Simulation summary

At the HSE06-D3(BJ)//r²SCAN+rVV10 level, the etch step (*Si)(*SiH)2Si• + COF2(g) → (*Si)(*SiH)2SiF + COF(g) (the dangling bond taking F from COF2) on hydrogen-terminated silicon (110) with one Si-H bond per top-layer atom (1.25 nm² supercell) (remark: its k-points omit Γ, so the gap may be too wide) shows a computed thin-slab bandgap (before the etch step, surface states included) of 1.57 eV, a vacuum-referenced highest occupied eigenvalue of the slab prior to the step of -5.28 eV, an energy of the lowest unoccupied state of the initial slab, referenced to vacuum of -3.71 eV, a computed band gap of the thin slab at the transition state, including surface states of 1.19 eV, a computed band gap E_g of the thin slab after reaction (surface states included, any gas-phase product removed) of 2.51 eV and a highest occupied eigenvalue of the reacted slab, referenced to the vacuum level, with no gas-phase products present of -5.70 eV.
At the r²SCAN+rVV10 level, the reaction ZnEt2 → ZnEt* + Et* (dissociative adsorption) on bare monoclinic HfO2(-111) (1.31 nm² surface cell) (remark: not checked against measurements) shows an initial-state adsorption energy ΔE_ads (negative if energetically favourable) of -1.67 eV, a reaction energy relative to the separated reactants of -1.06 eV and a reaction energy from separated reactants to product at the most stable site found of -1.28 eV.
According to HSE06 on r²SCAN geometries, an O atom (bonded to 3 Ga; 2.97 Å from the defect) at an O vacancy holding one H (charge +1; as H on metal; the missing O was bonded to 3 Ga; nearest metals Ga at 1.9 Å, Ga at 2.0 Å, Ga at 2.3 Å, Ga at 3.4 Å and Ga at 3.4 Å) in amorphous gallium zinc oxide with an atomic Ga:Zn ratio of 5:1 (remark: such values missed their lab check; a learned potential made the glass) has a nuclear quadrupole coupling constant C_Q of ¹⁷O of 3.88 MHz.
According to rev-vdW-DF2, an adatom of fluorine on the (0001)-oriented titanium surface (1.9 F atoms per nm², energetically preferred site) (remark: magnetic, but relaxed without spin) has a lowest of the three vibrational frequencies of F (host atoms fixed) of 240 1/cm, a F vib. freq. (fixed host, 2nd highest of 3 modes) of 254 1/cm and a highest of the three F normal-mode frequencies in a rigid host of 342 1/cm.
According to r²SCAN ΔSCF on HSE06 geometries, an O atom (bonded to 3 Al at 1.75 to 1.84 Å; 3.0 Å from the defect's centre; 2.8 Å into the amorphous Al2O3 from the interface) at an O vacancy with 2 N in place of 2 O beside it (charge +6; 0.1 Å into the amorphous Al2O3 from the interface) in a stack of amorphous Al2O3 on amorphous InGaZnO4 (remark: atoms' shifts narrowly missed their lab check; one small model of the interface; includes a wider rearrangement of the stack; an unsure alignment; atoms move off their sites) has an O 1s core-level shift (CLS) referenced to the same atom in the defect-free cell of 2.26 eV.
According to RPBE//r²SCAN+rVV10, H-passivated 4H-SiC(000-1), one H on each outermost C, after 1.0 O per nm² have been taken up (surface unit cell of 0.98 nm²) (remark: a rebuilt layer, which a real surface needn't reach; on the hexagonally stacked one of this polytype's two terraces; r2SCAN+rVV10 missed its lab check on level shifts) has a vacuum potential energy step change from the unmodified surface, relative to the deep-slab potential of 0.38 eV.
According to r2SCAN, a Zn atom (bonded to 4 O; 3.45 Å from the defect) at an O vacancy holding two H (charge +2; as one H on metal and a hydroxyl; the missing O was bonded to 1 Ga and 3 Zn; nearest metals Zn at 1.9 Å, Zn at 2.0 Å, Zn at 2.3 Å, Ga at 3.1 Å and Zn at 3.4 Å) in amorphous InGaZnO_x (In/Ga/Zn molar ratio 2/1/3) (remark: such values missed their lab check; a learned potential made the glass) has a ⁶⁷Zn NMR quadrupolar coupling parameter C_Q of 18.5 MHz and an EFG asymmetry parameter η of 0.29.
According to PBEsol on HSE06 geometries, B on Al's site next to Ga on Al's site in wurtzite AlN (space group P63mc) (charge +1, spin 1/2, about C1 symmetry, nucleus: N with 4 Al at 1.87 to 1.90 Å, 2.9 Å from the atom with the most spin, the lower in isotropic coupling's size of 2 such) has a ¹⁴N Fermi contact hyperfine constant of 2.48 MHz, a ¹⁴N dipolar HFCC A_dip (A∥ = A_iso + 2A_dip) of 2.92 MHz, a C_Q(¹⁴N) of 0.23 MHz and an atomic spin population (Voronoi partitioning) of 0.054 electrons.
According to r²SCAN with HSE06 band edges, interstitial Ag in ScAl7N8 (space group Cm) (an ordered alloy, in the growth that favours it most, with chemical potentials relative to the elements of 0 eV for Ag) (remark: a lower state may be missing; not checked against measurements) has a defect formation energy of the +2 charge state for E_F at the valence band edge of 2.84 eV, a defect formation energy of the +1 charge state for E_F at the valence band edge of 3.17 eV, a defect formation energy of the 0 charge state for E_F at the valence band edge of 7.80 eV, a defect formation energy of the -3 charge state for E_F at the valence band edge of 23.69 eV and a ΔH_f (E_F = E_VBM + E_g/2) of 5.84 eV.
At the transition-state theory on r²SCAN+rVV10 level, the reaction O-Ni(acac)* + H2O → O-Ni(OH)* + Hacac (co-reactant's ligand exchange; following O-H* + Ni(acac)2 → O-Ni(acac)* + Hacac; the grafted Ni is bonded to one O and one OH of the surface) on hydroxylated (101) surface of α-cristobalite SiO2, 4.9 OH nm⁻², all single silanols (surface cell area 1.63 nm²) (remark: this method missed its lab check on barriers; the products lie above the transition state; the saddle may be that of another motion) shows a decadic logarithm of the rate per available site in 1/s, from the gas phase over the barrier, at 1 Torr and 200 °C of -7.5, a decadic logarithm of the rate per available site in 1/s, from the gas phase over the barrier, at 1 Torr and 300 °C of -5.9, a decadic logarithm of the rate per available site in 1/s, from the gas phase over the barrier, at 1 Torr and 400 °C of -4.6, a common logarithm of the rate constant in s⁻¹ for the adsorbed reactant to cross the barrier at 100 °C of -10.6, a common logarithm of the rate constant in s⁻¹ for the adsorbed reactant to cross the barrier at 200 °C of -5.7 and a common logarithm of the rate constant in s⁻¹ for the adsorbed reactant to cross the barrier at 300 °C of -2.4.
At the DD-RSH-CAM level, substitutional Cr on the C site in silicon carbodiimide nitride (Si2CN4) (space group No. 41) (remark: this method missed its lab check on levels) shows a free-to-bound emission linewidth at room temperature (hole capture in charge state -1) of 0.63 eV.
According to r2SCAN, an O atom (bonded to 1 In, 1 Ga and 1 Zn; 2.92 Å from the defect) at an O vacancy (charge 0; the missing O was bonded to 4 In; nearest metals In at 1.8 Å, In at 2.1 Å, In at 2.4 Å, In at 2.6 Å and In at 3.8 Å) in amorphous InGaZnO_x (In/Ga/Zn molar ratio 3/1/1) (remark: such values missed their lab check; a learned potential made the glass) has a nuclear quadrupole coupling constant C_Q of ¹⁷O of 4.58 MHz and an EFG asymmetry parameter η of 0.75.
At the r²SCAN on HSE06 geometries level, N on B's site in BN (space group F-43m) (charge -1, spin 1/2, about Cs symmetry, nucleus: N with 1 N at 1.43 Å and 3 B at 1.54 to 1.61 Å, 2.87 Å from the atom with the most spin, mean of 2 alike) shows a C_Q(¹⁴N) of 3.80 MHz and an atomic spin population (Voronoi partitioning) of 0.042 electrons.
At the LAK with a full core hole on r²SCAN geometries level, an O atom (neighbours Zn at 1.97 Å (which has 3 O), Zn at 1.98 Å (4 O), Zn at 1.98 Å (3 O), Zn at 1.98 Å (4 O); 2.65 Å from the defect) at an O vacancy (charge 0; the missing O was bonded to 4 Zn; nearest metals Zn at 1.5 Å, Zn at 1.8 Å, Zn at 1.9 Å, Zn at 2.5 Å and Zn at 3.3 Å) in amorphous gallium zinc oxide with an atomic Ga:Zn ratio of 1:5 (remark: such values missed their lab check; a learned potential made the glass) shows an oxygen K-edge absorption threshold shift ΔE relative to the same atom in the absence of the defect of -0.05 eV and an O K-edge NEXAFS centroid shift referenced to the same atom without the defect of 0.07 eV.
At the HSE06-D3(BJ)//r²SCAN+rVV10 level, the etch step *Ga + *AsH + HCl(g) + H2O(g) → *Ga-Cl + *AsH-H + H2O(g) (HCl splitting its H-Cl bond over Ga and AsH, with H2O as the proton's relay) on (110) surface of GaAs capped with one OH on each top-layer Ga and one H on each top-layer As (surface unit cell of 1.35 nm²) (remark: not checked against measurements; the surface is metastable, as it has a lower form) shows a total binding energy of the two co-adsorbed molecules before reaction (negative if bound) of -1.12 eV and an energy of reaction between the separated reactants and the separated products of -0.05 eV.
At the PBEsol on HSE06 geometries level, the N–vacancy complex (N_O–V_Al) in theta-alumina (charge -1, spin 1/2, on the Al site with 4 O at a mean 1.77 Å and the O site with 3 Al at a mean 1.79 Å, about C1 symmetry, nucleus: O with 4 Al at 1.78 to 2.03 Å, 2.89 Å from the atom with the most spin) (remark: this charge is never the stable one) shows an isotropic hyperfine interaction with the oxygen-17 nucleus of -4.33 MHz, an axial component of the ¹⁷O hyperfine tensor, (A∥ − A_iso)/2 of -1.86 MHz, a nuclear quadrupole coupling constant of ¹⁷O of -1.04 MHz and an atomic spin population (Voronoi partitioning) of 0.011 electrons.
According to HISS, substitutional N on the O site in zircon-type hafnium silicate (spin state with total moment 0 μB for defect charge +5 and 1 μB for defect charge +4, metastable form of the defect at charge +4) (remark: it has rearranged away from the named sites; the same atoms are lower as another defect; an unsure charge correction; one vibration describes it poorly; such values missed their lab check) has a Huang–Rhys factor S for relaxation in charge state +5 from the geometry of charge state +4 of 58, an effective phonon energy at charge +5, +5/+4 configuration coordinate of 65 meV, a Huang–Rhys factor S for relaxation in charge state +4 from the geometry of charge state +5 of 8.9, an effective phonon energy at charge +4, +5/+4 configuration coordinate of 59 meV and an emission FWHM at 0 K for electron capture in charge state +5 of 0.42 eV.
According to transition-state theory on HSE06-D3(BJ)//r²SCAN+rVV10, the etch step (*Ge)GeF3 → *GeF + GeF2(g) (GeF2 leaving; once the site has reacted with 2 F2) on Si0.5Ge0.5(100)-(2×1), with one F on each dimer atom (1.22 nm² cell) (remark: r2SCAN+rVV10 missed its lab check on barriers; one random arrangement of the alloy; other bonds change too; the products lie above the transition state) has a log10[k(25 °C)/s⁻¹] for crossing the barrier of -8.4, a log10[k(250 °C)/s⁻¹] for crossing the barrier of 1.0 and a log10[k(600 °C)/s⁻¹] for crossing the barrier of 6.0.
At the RPBE on rescaled r²SCAN geometries level, interstitial He in Ta (space group P42/mnm) (most stable site, He taken from He gas) (remark: not checked against measurements) shows a solution energy E_sol excluding zero-point energy of 3.35 eV and an E_sol incl. r2SCAN ZPE of 3.42 eV.
According to r²SCAN+rVV10 with HSE06 band edges + a hydrogenic model with r²SCAN's band mass, substitutional Cl on the Se site in rock-salt lead selenide (growth conditions chosen to minimise the dopant's formation energy, chemical potentials of -2.19 eV (Cl) and -1.33 eV (Se) referenced to the elements) (remark: not checked against measurements) has a defect formation energy of the 0 charge state for E_F at the valence band edge of 0.31 eV.
At the r2SCAN level, substitutional Gd on the Ta site in Aurivillius-phase strontium bismuth tantalate (space group No. 36) shows a Bader charge on Gd for defect charge state q = 0 of 2.20 e and a Bader charge on Gd for defect charge state q = -2 of 2.18 e.
At the HSE06 on r²SCAN geometries level, an O atom (bonded to 1 In and 3 Zn at 1.91 to 2.38 Å) in amorphous In-Zn oxide (In:Zn = 1:2) (defect-free, quenched sample 4) (remark: such values missed their lab check; a learned potential made the glass; the sign means little, as η is near 1) shows a nuclear quadrupole coupling constant C_Q of ¹⁷O of 2.60 MHz.
According to r2SCAN, in-plane As diffusion at the Rh(111)/TiN(111) coincidence interface (Ti-terminated TiN) (16:13 supercell match, relative rotation 13.9°, with the strain (-0.4% and -0.4%) applied to TiN) (remark: this method missed its lab check; an idealized interface) has a relative stability of substitutional As (energy above the lowest-energy As state there) of 0.00 eV and an E(As_Rh + V_Rh pair) − E(most stable As state there) of 1.11 eV.
At the r2SCAN level, polar orthorhombic Hf0.5Zr0.5O2 whose cation sites are 6.25% Gd and 3.12% Ge, with 1.56% of the O sites vacant to compensate (fully relaxed, single Zr15Hf14Gd2GeO63 SQS) (remark: not checked against measurements) shows an average high-frequency dielectric constant ε_∞ of 4.79.
At the G0W0@ωB97X-D3(BJ)//ωB97X-D3(BJ) level, gaseous SiCl3(NH2) (name: aminotrichlorosilane) shows a BE of occupied level 1 (levels counted from the highest, degeneracies grouped) of 10.9 eV, a BE of occupied level 2 (levels counted from the highest, degeneracies grouped) of 11.8 eV, a BE of occupied level 3 (levels counted from the highest, degeneracies grouped) of 12.3 eV, a BE of occupied level 4 (levels counted from the highest, degeneracies grouped) of 12.8 eV, a BE of occupied level 5 (levels counted from the highest, degeneracies grouped) of 12.9 eV and a BE of occupied level 6 (levels counted from the highest, degeneracies grouped) of 14.7 eV.
According to RPBE on rescaled r²SCAN geometries, a free-standing 1.06 nm diameter [100] nanowire of Os2Al3 (space group I4/mmm) (20 atoms per repeat, as Al12Os8, 300 K, current along the wire) (remark: not checked against measurements; functionals differ widely on its moments) has a ballistic Landauer conductance of 8.20 G₀, a Sharvin conductance per unit cross section G_Sh/A of 0.705 ×10¹⁵ S/m², an area-normalized ballistic conductance relative to bulk of 1.31, a σ/σ_bulk (same constant τ) of 0.836 and a ratio of majority-spin to total ballistic conductance of 52 %.
At the r²SCAN+rVV10 level, W at the coincidence interface of Rh(111) with two sheets of graphene (one solute atom per 0.81 nm², matched at 13:16 surface cells, rotated by 13.9°, graphene strained by -1.6% and -1.6%) (remark: not checked against measurements; an idealized interface, with no sites tried inside the graphene; the host has moments that may be an artifact) shows a free-surface segregation energy from a substitutional site in bulk Rh (negative if bound) (solute on the graphene fracture surface) of 8.94 eV.
According to r2SCAN, polar orthorhombic (Pca21) Hf0.5Zr0.5O2 with Al on 3.12% of the cation sites and H on 1.56% of the anion sites (fully relaxed, single Zr16Hf15AlO63H SQS) (remark: not checked against measurements) has a lattice parameter a of 5.265 Å, a unit-cell edge b of 5.037 Å and a c-axis lattice constant of 5.061 Å.
At the HSE06 level, Mn on La's site in hexagonal La2O3 (space group P-3m1) (charge 0, spin 2, about C1 symmetry, nucleus: O with 1 Mn at 1.93 Å and 3 La at 2.40 to 2.43 Å, 1.93 Å from the atom with the most spin) shows a smallest-magnitude principal value of the ¹⁷O hyperfine tensor of -1.14 MHz, an oxygen-17 hyperfine interaction tensor eigenvalue with the middle absolute value of -3.46 MHz, a ¹⁷O A-tensor eigenvalue of largest magnitude of 3.76 MHz and a core-polarization contribution to the ¹⁷O isotropic hyperfine coupling constant of 0.27 MHz.
According to PBEsol, migration of H along a Σ3 [1-10](111) symmetric tilt grain boundary in fcc-Al (remark: the same calculation in r2SCAN missed its lab check) has an activation energy Q for diffusion parallel to [1-10], incl. any defect formation of 0.20 eV, an activation energy Q for diffusion parallel to [11-2], incl. any defect formation of 0.20 eV, an activation energy in the easiest direction minus the bulk value of 0.03 eV and a difference between grain-boundary and bulk activation energies plus segregation energy (lowest-barrier direction) of -0.02 eV.
According to DD-r²SCAN + one-dimensional multiphonon theory with HSE06 coupling, substitutional Hg on the Ti site in rutile titanium dioxide (space group No. 136) (M_tot = 1 μ_B at q = -1, M_tot = 0 μ_B at q = -2) (remark: one charge is never the lowest (negative U); depends on the cell's size; the host also self-traps holes; other routes probably dominate; such values missed their lab check badly, and real capture can be far faster) has a σ_p(T = 300 K) for direct multiphonon capture of a hole at a defect of charge -2 of 1.5e-17 cm².
At the r2SCAN level, the N–vacancy complex (N_i–V_Al) in AlZr3 (space group No. 221) (remark: not checked against measurements; probably only metastable against splitting into two defects) shows a ΔE_f relative to the most stable N site (Zr-rich limit set by E_f = 0 for a native defect) of 2.15 eV, a ΔE_f relative to the most stable N site (Al-rich limit set by E_f = 0 for a native defect) of 3.44 eV and an E_f − E_f,min for N sites at mid-range chemical potentials of 2.80 eV.